Calculations on the reaction H2O2* → 2 OH* on Rh(111) precovered with 1.9 (MeCp) per nm² (1.57 nm² cell) with rev-vdW-DF2 yield a d(O–O) at the saddle point for the bond being cleaved of 1.63 Å, a rigid-slab imaginary frequency at the first-order saddle point, given as a positive number of 318 cm⁻¹, a q_ads(TS), net Bader charge of -0.21 e and a ΔZPE‡ (forward) of -0.03 eV.